Calculated properties

According to r²SCAN, Al at the Σ5 (001) twist grain boundary in fcc Cu (substituting on the most compressed Cu site, one solute atom per 0.64 nm²) (remark: this method missed its lab check) has an energy change on moving the solute from a substitutional site in bulk Cu to the segregation site of 0.04 eV.
According to PBEsol, the band of the symmetric N-H stretch of hydrogen-bonded NH2 bonded to Si (one mode per cell) at the reacting site before the step N-MoF5* + NH3 → N-MoF4(NH2)* + HF (earlier: MoF6 binds at N-H and loses F as HF; one surface proton had also moved) on β-Si₃N₄(0001) functionalized with NH₂ at 6.0/nm² and NH at 6.0/nm² (cell area 1.5 nm²) (remark: such values missed their lab check in r2SCAN+rVV10) has an ω_harm of 3346 cm⁻¹.
At the r²SCAN+rVV10 level, one Ag atom on free-standing graphene with a four-atom hole (one C and its three neighbours) (where it lands) shows a q_Bader(Ag) of 0.66 e, a Hirshfeld atomic spin moment, Ag of 0.00 μ_B, a total magnetic moment of 0 μ_B and a minimum Ag–C separation of 2.62 angstrom.
According to LDA, O-deficient orthorhombic Pca2_1 HfO₂ with uncompensated vacancies on 1.56% of the O sites ((111) film at 0% biaxial strain, Hf32O63 cell, uniform polarization reversal through the tetragonal structure) (remark: not checked against measurements) has an energy barrier for polarization reversal of 78.1 meV per formula unit, an end-point energy difference of the switching path (final minus initial) at fixed dopant arrangement of 0.1 meV per formula unit and a half of the polarisation reversal 2P_s along the c-axis of 57.6 μC/cm2.
At the r²SCAN level, a Zn atom (neighbours O at 2.00, 2.05, 2.05 and 2.06 Å; nearest metal Zn at 2.59 Å; 2.32 Å from the defect) at an O vacancy (charge +1; the missing O was bonded to 2 In and 2 Zn; nearest metals Zn at 1.8 Å, Zn at 2.3 Å, In at 2.4 Å, In at 2.6 Å and Zn at 2.8 Å) in amorphous In-Zn-O with In:Zn = 1:3 (remark: not checked against measurements; a learned potential made the glass; it may ionize in a larger cell; the isotropic part lacks core polarization; this form is never the stable one in HSE06) shows a ⁶⁷Zn isotropic hyperfine parameter A_iso of 85.0 MHz, a ⁶⁷Zn hyperfine coupling A_xx (smallest-magnitude principal value) of 78.0 MHz, a principal value of A(⁶⁷Zn) with the second-largest magnitude of 83.0 MHz and a ⁶⁷Zn hyperfine coupling A_zz (largest-magnitude principal value) of 94.0 MHz.
According to HSE06 (relaxed in HSE06), V_O in a-InGaZnO₄ (cooling rate 270 K/ps) (remark: a learned potential made the glass; not checked against measurements) has a standard deviation across sites of the minimum activation energy for a single vacancy jump, in the +2 charge state of 0.31 eV.
According to HSE06 on r²SCAN geometries, an O atom (bonded to 1 In and 2 Ga; 2.48 Å from the defect) at an O vacancy holding one H (charge -1; as H on metal; the missing O was bonded to 1 In, 1 Ga and 2 Zn; nearest metals Zn at 1.4 Å, Ga at 1.6 Å, Zn at 2.3 Å, In at 2.4 Å and Ga at 3.4 Å) in non-crystalline In–Ga–Zn oxide with [In]:[Ga]:[Zn] = 1:3:2 (remark: such values missed their lab check; a learned potential made the glass; it may ionize in a larger cell; metals trap two of the electrons, and in HSE06 such forms are almost never as stable as charge +1) has a ¹⁷O QCC (C_Q) of 4.92 MHz.
According to rev-vdW-DF2 on r²SCAN+rVV10 geometries, the reaction Si-O + H2 → Si-H + H-O of one molecule with one Si-O bond in Si₄₂C₁₀O₆₄ model of amorphous silicon oxycarbide containing 9 at.% carbon and no hydrogen (a single typical 1.61 Å bond between the attacked Si (bound to 4 O) and the leaving O (bound to 2 Si, bond angle 129°)) (remark: barely checked against measurements; the glass is a bond-switching model; probably about 0.2 eV too low, to judge by coupled cluster on molecules; the attacked bond doesn't fully break) has a transition-state energy relative to the gas-phase molecule and pristine glass of 2.58 eV and an energy barrier relative to the most stable pre-reaction complex at the bond of 2.20 eV.
At the r²SCAN level, one extra Ir atom in 7% F fluorosilicate glass (SiOF) (0 charge state, average over supercells) (remark: the glass is a bond-switching model) shows a Bader charge of Ir at the start of migration of -0.14 e, a M_tot at the migration IS of 1 μ_B, a nearest-neighbor distance of Ir in the initial state of migration of 1.90 angstrom and a distortion energy of the amorphous matrix in the initial state of migration of 6.00 eV.
According to binary-encounter-Bethe (BEB) theory on Hartree-Fock orbitals with an ωB97M-V threshold, gaseous CH3CHF2 (name: 1,1-difluoroethane) (remark: not checked against measurements) has a total EI cross section (200 eV) of 5.69 Å², a total EI cross section (500 eV) of 3.63 Å² and a total EI cross section (1000 eV) of 2.28 Å².
At the r²SCAN-D4//ωB97X-D3(BJ) level, the gas-phase dissociative electron attachment e⁻ + MoEtCl → MoEt + Cl⁻ (remark: not checked against measurements) shows a reaction threshold energy from thermochemistry at 0 K of 0.83 eV.
According to r²SCAN, Cᵢ diffusion in Pt (Fm-3m) (at the highest-energy saddle point for 3D diffusion, C coordinated by 4 Pt) (remark: run without spin, though r2SCAN would give the crystal moments; rough, from a coarse k-mesh) has a defect relaxation volume of 12.3 Å^3.
According to PBEsol, polar orthorhombic (Pca21) HfO₂ with Ce on 6.25% of the cation sites ((001) film, -1% biaxial strain, Hf₃₀Ce₂O₆₄ SQS cell, homogeneous polarization switching via Pbcm with O crossing the cation planes) (remark: the same calculation in r2SCAN+rVV10 missed its lab check; real films switch at far lower fields) has an intrinsic coercive field from the maximum slope of the switching path, forward of 20.1 MV/cm and an ideal coercive field from the steepest point of the switching energy profile, backward of 20.2 MV/cm.
At the PBEsol on rescaled r²SCAN geometries level, one oxygen atom introduced into the amorphous Ta₄N₅ structure (avg. over cells, w/o ZPE) (remark: not checked against measurements; a most stable site has a host atom moved to another place, and a lower one may have been missed; a learned potential made the glass) shows an incorporation energy per atom at the most stable site (triplet O₂ gas reference) of -4.21 eV.
At the harmonic transition-state theory on r²SCAN+rVV10//rev-vdW-DF2 level, the reaction Mo(CH2CHCH2)Cp(CO)* → Mo(CH2CHCH2)(CO)* + (Cp)* on Mo(111) (remark: the same calculation in rev-vdW-DF2 missed its lab check on barriers; DFT didn't follow the whole path) shows a log10(k_1/s⁻¹), forward step, T = 200 °C of 9.1, a log10(k_1/s⁻¹), forward step, T = 300 °C of 9.9, a log10(k_1/s⁻¹), forward step, T = 400 °C of 10.5 and a log10(k_rev/s⁻¹) at 300 °C, per site at unit coverages of 5.7.
According to ωB97M-V//ωB97X-D3(BJ), the gas-phase dissociative ionization e⁻ + NEt3 → CH3CH2N(CH2CH2)CH2CH3 + H⁺ + 2 e⁻ (parent molecule: triethylamine) has a reaction threshold energy from thermochemistry at 0 K of 17.72 eV.